Simulation summary

B1 magnesium oxide, Al–vacancy complex (Al_Mg–V_Mg), charge +1, spin 1, about C2v symmetry, nucleus: O with 6 Mg at 2.08 to 2.14 Å, 2.95 Å from the atom with the most spin, mean of 4 alike by r2SCAN on HSE06 geometries (remark: in a test radical the isotropic part was over 25% off the all-electron value) -> a_iso(¹⁷O) -1.78 MHz, ¹⁷O dipolar hyperfine coupling T (A∥ = a_iso + 2T) -2.87 MHz
W vacancy at the Si-terminated WSi2(101) surface (C11b structure), ideal cut, lowest-energy termination by r2SCAN + transition-state theory with r2SCAN vibrations (remark: this method missed its lab check on pure metals' adatoms; its lowest form is Si vacancy plus Si on W's site; a lower path may exist; a lower form of the defect may exist; may depend on the cell's size; may not be converged with the cell's size; uses lower magnetic states in which it wasn't relaxed; this ideal face wouldn't be stable in equilibrium) -> log10 of the defect diffusion coefficient along [010] in cm²/s at 300 °C -27.2, base-10 logarithm of the surface mass-transport coefficient δD in cm³ s⁻¹ in the [010] direction at 100 °C, stoichiometric material -63.7, base-10 logarithm of the surface mass-transport coefficient δD in cm³ s⁻¹ in the [010] direction at 300 °C, stoichiometric material -44.0, base-10 logarithm of the surface mass-transport coefficient δD in cm³ s⁻¹ in the [010] direction at 400 °C, stoichiometric material -38.5
purple plague in Fm-3m, Hf diffusion by exchange with a vacancy, on Al's site, paired with a vacancy of Al, rich limits set by the pure elements or spontaneous vacancies, ignoring other compounds by RPBE on r2SCAN geometries (remark: the same calculation in r2SCAN missed its lab check; diffusion in real samples may be far faster) -> Q with thermal equilibrium vacancies (Au-rich limit) 1.57 eV, Q with thermal equilibrium vacancies (Al-rich limit) 2.19 eV
amorphous In-Ga-Zn oxide (In:Ga:Zn = 1:2:1), O atom (bonded to 1 In and 2 Ga; to 3 Ga without the defect; 1.67 Å from the defect) at interstitial H (charge -1; as a hydroxyl; nearest metals In at 2.6 Å, In at 2.6 Å, Ga at 2.7 Å, Ga at 2.8 Å and Ga at 3.0 Å) by DFT (r2SCAN) (remark: such values missed their lab check; a learned potential made the glass; metals trap two of the electrons, and in HSE06 such forms are almost never as stable as charge +1; includes a lasting rearrangement of the glass) -> ¹⁷O quadrupole coupling C_Q (eQV_zz/h) -2.72 MHz, electric-field-gradient (EFG) asymmetry η 0.67